Calculated properties

PET-OMAD-S (machine-learned potential) run on Li13Sn5 in P-3m1, no. 164, under uniaxial strain of -1.6% in the [1-100] direction finished: strain energy = 0.739 meV/atom, uniaxial tensile stress (negative in compression) = -0.855 GPa